DFT results

| Crystal | Space group | System | measured | Theory | Remark | Result |
|---|---|---|---|---|---|---|
| orthorhombic Pb₂SnTiO₆ | Pmm2 | +1.6% equibiaxial strain in (001) | - | DFT (LDA) | doubtful | hole effective mass (harmonic mean over directions) 0.620 m0 |
| tetragonal Cs₂SnPbCl₆ | P4/mmm | - | - | DFT (LDA) | - | hole effective mass (harmonic mean over directions) 0.066 m0; G_H 11.54 GPa; E_Hill 30.67 GPa; elastic stiffness coefficient c11 71.43 GPa; elastic stiffness coefficient c12 9.32 GPa |
| monoclinic HfTiO₄ | P2₁ | - | - | SCAN | doubtful | hole effective mass (harmonic mean over directions) 3.279 m0 |
| hexagonal In₂GaAlO₆ | P6̄m2 | - | - | DFT (PBEsol) | doubtful | hole effective mass (harmonic mean over directions) 1.775 m0 |
| rhombohedral AlIn₃O₆ | R3 | - | - | WC | doubtful | hole effective mass (harmonic mean over directions) 1.670 m0 |
| cubic BaSrTiSnO₆ | F4̄3m | at the lattice parameters of BaSrZrSnO₆ | - | DFT (PBE) | doubtful | hole effective mass (harmonic mean over directions) 1.225 m0 |
| rhombohedral NaBiS₂ | R3̄m | - | - | DFT (PBEsol) | doubtful | hole effective mass (harmonic mean over directions) 0.806 m0 |
| monoclinic GaAl₂N₃ | Cm | -0.75% equibiaxial strain in (010) | - | DFT (PBEsol) | - | hole effective mass (harmonic mean over directions) 0.652 m0; strain energy per atom 1.561 meV per atom; average in-plane stress (tensile positive) -2.976 GPa |
| trigonal In₄Se₃S | P3m1 | -1% axial strain in the [11̄00] direction | - | PBE+D3(BJ) | - | hole effective mass (harmonic mean over directions) 0.151 m0; strain energy per atom 0.614 meV per atom; uniaxial stress (tension positive) -0.577 GPa |
| CaF2 | Pnma | -3% uniaxial strain along [010], other dimensions held | - | PBEsol+D3(BJ) | - | hole effective mass (harmonic mean over directions) 2.232 m0 |
| W2Se3Te | Pmn21 | - | - | DFT (LDA) | doubtful | hole effective mass (harmonic mean over directions) 0.946 m0 |
| trigonal Cu₂InAlO₄ | P3̄m1 | - | - | rSCAN | doubtful | hole effective mass (harmonic mean over directions) 3.452 m0 |
| monoclinic GaAlO₃ | P2₁ | +1.5% axial strain along [100] at fixed cross-section | - | DFT (PBE) | doubtful | hole effective mass (harmonic mean over directions) 4.059 m0 |
| monoclinic InAlB₂N₄ | Pm | +3% equibiaxial strain in (010) | - | DFT (PBE) | doubtful | hole effective mass (harmonic mean over directions) 0.312 m0 |
| Pb4CdSeTe4 | R3m | - | - | rev-vdW-DF2 | - | hole effective mass (harmonic mean over directions) 0.261 m0 |
| orthorhombic Sr₂Ca₂As₂O | Cmm2 | +2% equibiaxial strain in (100) | - | rev-vdW-DF2 | - | hole effective mass (harmonic mean over directions) 0.313 m0 |
| monoclinic Na₃F₂Cl | C2/c | - | - | DFT (r2SCAN) | doubtful | hole effective mass (harmonic mean over directions) 2.801 m0 |
| tetragonal Ba₄Hf₂ZrTiO₁₂ | I4mm | -1.5% axial strain in the [100] direction | - | DFT (PBEsol) | doubtful | hole effective mass (harmonic mean over directions) 1.245 m0 |
| cubic Ca₂AuN | Fm3̄m | external pressure of 7.5 GPa | - | WC | doubtful: the gap is so narrow that the bands may be inverted | hole effective mass (harmonic mean over directions) 0.223 m0 |
| rhombohedral ScCdInO₄ | R3m | - | - | AM05 | doubtful | hole effective mass (harmonic mean over directions) 2.325 m0 |
| orthorhombic Pb₃HfTi₂O₉ | Cmmm | - | - | DFT (r2SCAN) | doubtful | hole effective mass (harmonic mean over directions) 0.503 m0 |
| tetragonal BaSrHf₂O₆ | P4/mmm | - | - | RPBE | doubtful | hole effective mass (harmonic mean over directions) 1.307 m0 |
| rhombohedral Li₂TaNbO₆ | R3̄ | external pressure of 5 GPa | - | DFT (PBE) | doubtful | hole effective mass (harmonic mean over directions) 1.753 m0 |
| monoclinic PbZnS₂ | Cm | -0.75% equibiaxial strain in (010) | - | DFT (LDA) | - | hole effective mass (harmonic mean over directions) 0.401 m0 |
| orthorhombic PbTiO₃ | Amm2 | - | - | DFT (PBE) | - | hole effective mass (harmonic mean over directions) 0.506 m0 |
| rhombohedral MgZnSe₂ | R3m | - | - | DFT (LDA) | - | hole effective mass (harmonic mean over directions) 0.285 m0 |
| rhombohedral Ga₅PAs₄ | R3m | +0.5% equibiaxial strain in (0001) | - | DFT (r2SCAN) | - | hole effective mass (harmonic mean over directions) 0.140 m0 |
| moissanite-6H (SiC) | - | +2% (101̄0) biaxial strain, out-of-plane dimension fixed | SiC (6H, P63mc): hole mass = 1 m_e (p-type, Hall measurements) | GFN1-xTB (tight binding) | - | hole effective mass (harmonic mean over directions) 0.989 m0 |
| triclinic Ag₂CdHgAs₂S₆ | P1 | - | - | DFT (PBEsol) | doubtful | hole effective mass (harmonic mean over directions) 0.871 m0 |
| MoWS₄ | - | two-dimensional structure, uniaxial ΔL/L_0 = +1.5% along the in-plane direction orthogonal to a shortest lattice vector | - | DFT (PBE) | - | hole effective mass (harmonic mean over directions) 2.619 m0; strain energy per atom 2.430 meV per atom; uniaxial membrane stress (negative in compression) 1.877 N/m |
| hexagonal RbPb₂PBr₂ | P6̄m2 | - | - | RPBE | - | hole effective mass (harmonic mean over directions) 0.534 m0; G_H 12.01 GPa; E_Hill 30.99 GPa; elastic stiffness coefficient c11 35.29 GPa; elastic stiffness coefficient c12 18.65 GPa |
| tetragonal SnCdO₂ | P4mm | - | - | r2SCAN+rVV10 | - | hole effective mass (harmonic mean over directions) 0.666 m0 |